Computed values

When ZrSn$_{2}$SiO$_{8}$ (space group Cm) is calculated with SevenNet-l3i5 (machine-learned potential) (remark: doubtful: the cell and its end members may not have kept one structure), the alloy formation enthalpy from the Fmm2 parent compounds ZrSi$_{3}$O$_{8}$ and ZrSn$_{3}$O$_{8}$ is 5.767 meV/atom.